gaseous Nb(NH2)3, name: triamidoniobium | binary-encounter-Bethe (BEB) theory on G0W0 levels//ωB97X-D3(BJ) (remark: not checked against measurements) | σ_ion (total, electron impact, 50 eV): 15.0 Å² | σ_ion (total, electron impact, 70 eV): 15.6 Å² | σ_ion (total, electron impact, 100 eV): 15.0 Å² | σ_ion (total, electron impact, 200 eV): 11.8 Å² | σ_ion (total, electron impact, 500 eV): 6.93 Å² | σ_ion (total, electron impact, 1000 eV): 4.19 Å²
TiO₂ (space group I4₁/amd, tetragonal), anatase structure, shear on the (010) plane along [100], all other stress components relaxed | DFT-r2SCAN (remark: past the first instability in r2SCAN) | relative volume change at 38.5% shear strain: 1.1 % | relative volume change at 42% shear strain: 2.0 %
hexagonal La₂O₃, complex formed by silicon incorporated on the lanthanum sublattice and an oxygen vacancy, charge 0, spin 1/2, on the O site with 4 La at a mean 2.39 Å, about Cs symmetry, nucleus: Si with 3 O at 1.71 to 1.74 Å, part of the defect, 3.96 Å from the atom with the most spin | r2SCAN on HSE06 geometries (remark: this charge is never the stable one; the isotropic part lacks core polarization) | isotropic HFCC of ²⁹Si: -40.9 MHz | axial component b of the ²⁹Si hyperfine tensor (A∥ = a + 2b): -2.04 MHz
InP, complex formed by sulfur incorporated on the phosphorus sublattice and a phosphorus vacancy, charge +1, spin 1/2, about C1 symmetry, nucleus: In with 3 P at 2.56 to 2.60 Å and 1 In at 3.22 Å, with the most spin | r2SCAN on HSE06 geometries (remark: this charge is never the stable one; the isotropic part lacks core polarization; in a test radical the isotropic part was over 25% off the all-electron value) | indium-115 isotropic HFC constant: 1888 MHz | ¹¹⁵In anisotropic HF coupling A_aniso (A∥ = A_iso + 2A_aniso): 89.0 MHz
V_Ga near the interface of pseudomorphic Al₀.₂₅Ga₀.₇₅N on GaN(0001), 1.6 Å into GaN from interface 2, N-polarity (0001̄) face of GaN touching Al₀.₂₅Ga₀.₇₅N, 4 bonds to N | DFT-r2SCAN (remark: one site in one model; one charge is only metastable; the defect moves or rebonds away from this site; a broken-symmetry spin state; the same calculation in HSE06 missed its lab check) | trap energy ET − EV for the +2/+1 transition, with respect to the GaN valence band: -0.07 eV
single silver atom on the (211) face of tungsten | RPBE (remark: the same calculation in r2SCAN+rVV10 missed its lab check on metal adatoms) | adatom binding energy relative to the free atom (negative = bound): -2.518 eV
bare Si₀.₅Ge₀.₅(100) in the p(2×2) buckled-dimer reconstruction, surface Ge atom (bonded to Si and 2 Ge, and to O of the adsorbate; 0.6 Å below the adsorbate-free surface's top heavy atom) beside intact adsorbed O2, 0.82 nm⁻² coverage | r2SCAN ΔSCF on r2SCAN+rVV10 geometries (remark: one random arrangement of the alloy; a 3p hole stands in for the 3d one; at best metastable, as a reacted form is lower) | Ge 3d5/2 binding energy (referenced to the vacuum level of the adsorbate-free surface, calibrated to one measured line): 34.30 eV | XPS chemical shift of Ge 3d5/2 from the substrate component: 0.38 eV | initial-state contribution to the Ge 3d5/2 core-level shift relative to the substrate peak: 0.26 eV | final-state term of ΔEB(Ge 3d5/2) relative to the substrate peak: 0.12 eV
MgZn₇Se₈ (space group F4̄3m, cubic), carbon at an interstitial site, ordered phase of the alloy, optimal growth conditions for incorporation, C chemical potential 0 eV relative to its elemental reference | r2SCAN with HSE06 band edges (remark: a lower state may be missing; not checked against measurements) | formation energy with the Fermi level at midgap: 5.39 eV
reactant adduct in the vapor-phase ligand-exchange step NbF₅ + SiCl(CH₃)₃ → NbClF₄ + SiF(CH₃)₃, multiplicity = 1 | PBE0-D3(BJ)//ωB97X-D3(BJ) (remark: not checked against measurements) | 298 K enthalpy referenced to the isolated reactants: -37.4 kJ/mol
gaseous Si(O)H(OH), name: hydrido(hydroxo)oxosilicon | binary-encounter-Bethe (BEB) theory on G0W0 levels//ωB97X-D3(BJ) (remark: this method missed its lab check) | σ_max (total electron-impact ionization): 6.78 Å²
loss of one Cl from adsorbed SiCl₃OC(CH₃)(CHC(CH₃)(O)) to adsorbed SiCl₂OC(CH₃)(CHC(CH₃)(O)) plus adsorbed Cl on Sc/Si-terminated ScSi(010) in the c < a < b setting | harmonic transition-state theory on RPBE//rev-vdW-DF2 (remark: a lower, chelated state may have been missed; it probably has a faster way to split) | lg(k_fwd/s⁻¹) at 200 °C: 12.1 | lg(k_fwd/s⁻¹) at 300 °C: 12.3 | lg(k_fwd/s⁻¹) at 400 °C: 12.4
pre-reaction complex of the gas-phase protolysis Pt(OH)F₅ + H₂O → Pt(OH)₂F₄ + HF, triplet spin state | ωB97X-D3(BJ) | S − S(separated reactants) at 298 K and 1 bar: -147.3 J/(mol K) | internuclear distance R(F–O) of the additional bond between the two reactant fragments: 2.10 Å | Mayer bond order of the additional F–O bond between the two reactants: 0.32 | sum of Hirshfeld atomic charges Σq over the fragment from reactant 1: -0.34 e | net unpaired spin population on the atoms from the first reactant: 1.23